When negative charge carriers (e⁻) in AgYBaTe3 in Cmcm, no. 63 is calculated with HSE06 + spin-orbit coupling, the Seebeck coefficient at 600 K and a carrier concentration of 1e+18 cm⁻³ is -522 μV K⁻¹, the Seebeck coefficient at 600 K and a carrier concentration of 1e+19 cm⁻³ is -326 μV K⁻¹, the Seebeck coefficient at 600 K and a carrier concentration of 1e+20 cm⁻³ is -147 μV K⁻¹ and the Seebeck coefficient at 600 K and a carrier concentration of 1e+21 cm⁻³ is -42 μV K⁻¹.

When electrons in SnO(SO4) in C2/c is calculated with HSE06 + spin-orbit coupling, the Seebeck coefficient at 600 K and a carrier concentration of 1e+18 cm⁻³ is -520 μV K⁻¹, the Seebeck coefficient at 600 K and a carrier concentration of 1e+19 cm⁻³ is -324 μV K⁻¹ and the Seebeck coefficient at 600 K and a carrier concentration of 1e+20 cm⁻³ is -144 μV K⁻¹.

We ran r2SCAN + spin-orbit coupling on electrons in Na2ZnGe2S6 in Cc and found that its Seebeck coefficient at 600 K and a carrier concentration of 1e+18 cm⁻³ is -616 μV K⁻¹, its Seebeck coefficient at 600 K and a carrier concentration of 1e+19 cm⁻³ is -418 μV K⁻¹, its Seebeck coefficient at 600 K and a carrier concentration of 1e+20 cm⁻³ is -223 μV K⁻¹ and its Seebeck coefficient at 600 K and a carrier concentration of 1e+21 cm⁻³ is -48 μV K⁻¹.

When p-type transport in Mg6Ge2Si in Immm, no. 71 is calculated with HSE06 + spin-orbit coupling, the Seebeck coefficient at 600 K and a carrier concentration of 1e+18 cm⁻³ is 326 μV K⁻¹, the Seebeck coefficient at 600 K and a carrier concentration of 1e+19 cm⁻³ is 419 μV K⁻¹, the Seebeck coefficient at 600 K and a carrier concentration of 1e+20 cm⁻³ is 234 μV K⁻¹ and the Seebeck coefficient at 600 K and a carrier concentration of 1e+21 cm⁻³ is 84 μV K⁻¹.

We ran r2SCAN + spin-orbit coupling on negative charge carriers (e⁻) in CrAg6SiO8 in I4_1/amd, no. 141 (remark: The undoped crystal's own electrons and holes change the coefficient by 10 μV/K or more up to 10²⁰ per cm³ at 300 K, up to 10²⁰ at 600 K and up to 10²⁰ at 900 K, and the second set's often at heavier doping and lower temperature too. Those values hang on the gap, and on giving electrons and holes the same relaxation time. r2SCAN can close a real gap. HSE06 gives these bands a gap of 0.68 eV) and found that its Seebeck coefficient at 600 K and a carrier concentration of 1e+18 cm⁻³ is -44 μV K⁻¹, its Seebeck coefficient at 600 K and a carrier concentration of 1e+19 cm⁻³ is -48 μV K⁻¹, its Seebeck coefficient at 600 K and a carrier concentration of 1e+20 cm⁻³ is -72 μV K⁻¹ and its Seebeck coefficient at 600 K and a carrier concentration of 1e+21 cm⁻³ is -38 μV K⁻¹.

We ran r2SCAN + spin-orbit coupling on p-type transport in BeZn2O3 in Imm2, no. 44 and found that its Seebeck coefficient at 600 K and a carrier concentration of 1e+18 cm⁻³ is 700 μV K⁻¹, its Seebeck coefficient at 600 K and a carrier concentration of 1e+19 cm⁻³ is 502 μV K⁻¹, its Seebeck coefficient at 600 K and a carrier concentration of 1e+20 cm⁻³ is 307 μV K⁻¹ and its Seebeck coefficient at 600 K and a carrier concentration of 1e+21 cm⁻³ is 136 μV K⁻¹.

When p-type transport in Zn2P2S6 (zinc hexathiohypodiphosphate) in C2/m, no. 12 is calculated with r2SCAN + spin-orbit coupling, the Seebeck coefficient at 600 K and a carrier concentration of 1e+18 cm⁻³ is 661 μV K⁻¹, the Seebeck coefficient at 600 K and a carrier concentration of 1e+19 cm⁻³ is 463 μV K⁻¹, the Seebeck coefficient at 600 K and a carrier concentration of 1e+20 cm⁻³ is 269 μV K⁻¹ and the Seebeck coefficient at 600 K and a carrier concentration of 1e+21 cm⁻³ is 96 μV K⁻¹.

We ran r2SCAN + spin-orbit coupling on p-type transport in ScBiTe3 in R3m, no. 160 (remark: The undoped crystal's own electrons and holes change the coefficient by 10 μV/K or more up to 10¹⁹ per cm³ at 300 K, up to 10¹⁹ at 600 K and up to 10²⁰ at 900 K, and the second set's often at heavier doping and lower temperature too. Those values hang on the gap, and on giving electrons and holes the same relaxation time. r2SCAN usually makes a gap too narrow. HSE06 gives these bands a gap of 0.03 eV) and found that its Seebeck coefficient at 600 K and a carrier concentration of 1e+18 cm⁻³ is 22 μV K⁻¹, its Seebeck coefficient at 600 K and a carrier concentration of 1e+19 cm⁻³ is 81 μV K⁻¹, its Seebeck coefficient at 600 K and a carrier concentration of 1e+20 cm⁻³ is 135 μV K⁻¹ and its Seebeck coefficient at 600 K and a carrier concentration of 1e+21 cm⁻³ is 52 μV K⁻¹.

When negative charge carriers (e⁻) in InBiSeS2 in P2_1/m, no. 11 is calculated with r2SCAN + spin-orbit coupling (remark: The undoped crystal's own electrons and holes change the coefficient by 10 μV/K or more up to 10¹⁸ per cm³ at 900 K, and the second set's often at heavier doping and lower temperature too. Those values hang on the gap, and on giving electrons and holes the same relaxation time. r2SCAN usually makes a gap too narrow. HSE06 gives these bands a gap of 1.35 eV), the Seebeck coefficient at 600 K and a carrier concentration of 1e+18 cm⁻³ is -528 μV K⁻¹, the Seebeck coefficient at 600 K and a carrier concentration of 1e+19 cm⁻³ is -332 μV K⁻¹, the Seebeck coefficient at 600 K and a carrier concentration of 1e+20 cm⁻³ is -159 μV K⁻¹ and the Seebeck coefficient at 600 K and a carrier concentration of 1e+21 cm⁻³ is -38 μV K⁻¹.

When p-type transport in Cs2SiAs2 in Ibam, no. 72 is calculated with r2SCAN + spin-orbit coupling, the Seebeck coefficient at 600 K and a carrier concentration of 1e+18 cm⁻³ is 587 μV K⁻¹, the Seebeck coefficient at 600 K and a carrier concentration of 1e+19 cm⁻³ is 390 μV K⁻¹, the Seebeck coefficient at 600 K and a carrier concentration of 1e+20 cm⁻³ is 205 μV K⁻¹ and the Seebeck coefficient at 600 K and a carrier concentration of 1e+21 cm⁻³ is 68 μV K⁻¹.

We ran r2SCAN + spin-orbit coupling on negative charge carriers (e⁻) in ZnBa2F6 in I4/mmm, no. 139 and found that its Seebeck coefficient at 600 K and a carrier concentration of 1e+18 cm⁻³ is -518 μV K⁻¹, its Seebeck coefficient at 600 K and a carrier concentration of 1e+19 cm⁻³ is -321 μV K⁻¹, its Seebeck coefficient at 600 K and a carrier concentration of 1e+20 cm⁻³ is -143 μV K⁻¹ and its Seebeck coefficient at 600 K and a carrier concentration of 1e+21 cm⁻³ is -38 μV K⁻¹.

We ran r2SCAN + spin-orbit coupling on p-type transport in BiAgF4 in P4/mmm, no. 123 (remark: The holes are so heavy that they may hop rather than move in bands, which the calculation assumes) and found that its Seebeck coefficient at 600 K and a carrier concentration of 1e+18 cm⁻³ is 873 μV K⁻¹, its Seebeck coefficient at 600 K and a carrier concentration of 1e+19 cm⁻³ is 674 μV K⁻¹, its Seebeck coefficient at 600 K and a carrier concentration of 1e+20 cm⁻³ is 476 μV K⁻¹ and its Seebeck coefficient at 600 K and a carrier concentration of 1e+21 cm⁻³ is 278 μV K⁻¹.

When p-type transport in BiAgYb in P6_3mc, no. 186 is calculated with r2SCAN + spin-orbit coupling (remark: The undoped crystal's own electrons and holes change the coefficient by 10 μV/K or more up to 10²¹ per cm³ at 300 K, up to 10²¹ at 600 K and up to 10²¹ at 900 K, and the second set's often at heavier doping and lower temperature too. Those values, of which some even have their sign reversed, hang on the overlap, and on giving electrons and holes the same relaxation time. r2SCAN can close a real gap), the Seebeck coefficient at 600 K and a carrier concentration of 1e+18 cm⁻³ is -77 μV K⁻¹, the Seebeck coefficient at 600 K and a carrier concentration of 1e+19 cm⁻³ is -77 μV K⁻¹, the Seebeck coefficient at 600 K and a carrier concentration of 1e+20 cm⁻³ is -78 μV K⁻¹ and the Seebeck coefficient at 600 K and a carrier concentration of 1e+21 cm⁻³ is -84 μV K⁻¹.

When p-type transport in NASICON-type silver zirconium phosphate is calculated with r2SCAN + spin-orbit coupling (remark: The holes are so heavy that they may hop rather than move in bands, which the calculation assumes), the Seebeck coefficient at 600 K and a carrier concentration of 1e+18 cm⁻³ is 775 μV K⁻¹, the Seebeck coefficient at 600 K and a carrier concentration of 1e+19 cm⁻³ is 577 μV K⁻¹, the Seebeck coefficient at 600 K and a carrier concentration of 1e+20 cm⁻³ is 379 μV K⁻¹ and the Seebeck coefficient at 600 K and a carrier concentration of 1e+21 cm⁻³ is 184 μV K⁻¹.

When p-type transport in CdAg2SiS4 in Pmn2_1, no. 31 is calculated with r2SCAN + spin-orbit coupling, the Seebeck coefficient at 600 K and a carrier concentration of 1e+18 cm⁻³ is 628 μV K⁻¹, the Seebeck coefficient at 600 K and a carrier concentration of 1e+19 cm⁻³ is 430 μV K⁻¹, the Seebeck coefficient at 600 K and a carrier concentration of 1e+20 cm⁻³ is 242 μV K⁻¹ and the Seebeck coefficient at 600 K and a carrier concentration of 1e+21 cm⁻³ is 98 μV K⁻¹.

We ran r2SCAN + spin-orbit coupling on negative charge carriers (e⁻) in Sr6TeSe3S2 in C2/m, no. 12 and found that its Seebeck coefficient at 600 K and a carrier concentration of 1e+18 cm⁻³ is -582 μV K⁻¹, its Seebeck coefficient at 600 K and a carrier concentration of 1e+19 cm⁻³ is -384 μV K⁻¹, its Seebeck coefficient at 600 K and a carrier concentration of 1e+20 cm⁻³ is -196 μV K⁻¹ and its Seebeck coefficient at 600 K and a carrier concentration of 1e+21 cm⁻³ is -55 μV K⁻¹.

We ran HSE06 + spin-orbit coupling on negative charge carriers (e⁻) in CrMg2CaN4 in Pmn2_1, no. 31 and found that its Seebeck coefficient at 600 K and a carrier concentration of 1e+18 cm⁻³ is -784 μV K⁻¹, its Seebeck coefficient at 600 K and a carrier concentration of 1e+19 cm⁻³ is -585 μV K⁻¹, its Seebeck coefficient at 600 K and a carrier concentration of 1e+20 cm⁻³ is -387 μV K⁻¹ and its Seebeck coefficient at 600 K and a carrier concentration of 1e+21 cm⁻³ is -192 μV K⁻¹.

We ran HSE06 + spin-orbit coupling on negative charge carriers (e⁻) in Ga3CuAs2Te2 in P-4m2, no. 115 and found that its Seebeck coefficient at 600 K and a carrier concentration of 1e+18 cm⁻³ is -433 μV K⁻¹, its Seebeck coefficient at 600 K and a carrier concentration of 1e+19 cm⁻³ is -246 μV K⁻¹ and its Seebeck coefficient at 600 K and a carrier concentration of 1e+20 cm⁻³ is -106 μV K⁻¹.

When negative charge carriers (e⁻) in NbTe4 (niobium tetratelluride) in P4/mcc, no. 124 is calculated with r2SCAN + spin-orbit coupling (remark: The undoped crystal's own electrons and holes change the coefficient by 10 μV/K or more up to 10²¹ per cm³ at 300 K, up to 10²¹ at 600 K and up to 10²¹ at 900 K, and the second set's often at heavier doping and lower temperature too. Those values hang on the overlap, and on giving electrons and holes the same relaxation time. r2SCAN can close a real gap. HSE06 gives these bands no gap), the Seebeck coefficient at 600 K and a carrier concentration of 1e+18 cm⁻³ is -16 μV K⁻¹, the Seebeck coefficient at 600 K and a carrier concentration of 1e+19 cm⁻³ is -16 μV K⁻¹, the Seebeck coefficient at 600 K and a carrier concentration of 1e+20 cm⁻³ is -16 μV K⁻¹ and the Seebeck coefficient at 600 K and a carrier concentration of 1e+21 cm⁻³ is -8 μV K⁻¹.

We ran r2SCAN + spin-orbit coupling on electrons in ZnBeTe2 in I-42d and found that its Seebeck coefficient at 600 K and a carrier concentration of 1e+18 cm⁻³ is -575 μV K⁻¹, its Seebeck coefficient at 600 K and a carrier concentration of 1e+19 cm⁻³ is -380 μV K⁻¹, its Seebeck coefficient at 600 K and a carrier concentration of 1e+20 cm⁻³ is -205 μV K⁻¹ and its Seebeck coefficient at 600 K and a carrier concentration of 1e+21 cm⁻³ is -107 μV K⁻¹.

We ran HSE06 + spin-orbit coupling on negative charge carriers (e⁻) in ThK2F6 in P-62m, no. 189 and found that its Seebeck coefficient at 600 K and a carrier concentration of 1e+18 cm⁻³ is -602 μV K⁻¹, its Seebeck coefficient at 600 K and a carrier concentration of 1e+19 cm⁻³ is -404 μV K⁻¹, its Seebeck coefficient at 600 K and a carrier concentration of 1e+20 cm⁻³ is -214 μV K⁻¹ and its Seebeck coefficient at 600 K and a carrier concentration of 1e+21 cm⁻³ is -60 μV K⁻¹.

We ran HSE06 + spin-orbit coupling on negative charge carriers (e⁻) in Co5Ta4As5 in I-4, no. 82 and found that its Seebeck coefficient at 600 K and a carrier concentration of 1e+18 cm⁻³ is -755 μV K⁻¹, its Seebeck coefficient at 600 K and a carrier concentration of 1e+19 cm⁻³ is -556 μV K⁻¹, its Seebeck coefficient at 600 K and a carrier concentration of 1e+20 cm⁻³ is -358 μV K⁻¹ and its Seebeck coefficient at 600 K and a carrier concentration of 1e+21 cm⁻³ is -168 μV K⁻¹.

When electrons in (NH4)2NaGaF6 in Fm-3m is calculated with HSE06 + spin-orbit coupling, the Seebeck coefficient at 600 K and a carrier concentration of 1e+18 cm⁻³ is -504 μV K⁻¹, the Seebeck coefficient at 600 K and a carrier concentration of 1e+19 cm⁻³ is -308 μV K⁻¹ and the Seebeck coefficient at 600 K and a carrier concentration of 1e+20 cm⁻³ is -132 μV K⁻¹.

We ran r2SCAN + spin-orbit coupling on negative charge carriers (e⁻) in Ga2Th in P6/mmm, no. 191 (remark: The undoped crystal's own electrons and holes change the coefficient by 10 μV/K or more up to 10²¹ per cm³ at 300 K, up to 10²¹ at 600 K and up to 10²¹ at 900 K, and the second set's often at heavier doping and lower temperature too. Those values hang on the overlap, and on giving electrons and holes the same relaxation time. r2SCAN can close a real gap) and found that its Seebeck coefficient at 600 K and a carrier concentration of 1e+18 cm⁻³ is -55 μV K⁻¹, its Seebeck coefficient at 600 K and a carrier concentration of 1e+19 cm⁻³ is -55 μV K⁻¹, its Seebeck coefficient at 600 K and a carrier concentration of 1e+20 cm⁻³ is -56 μV K⁻¹ and its Seebeck coefficient at 600 K and a carrier concentration of 1e+21 cm⁻³ is -52 μV K⁻¹.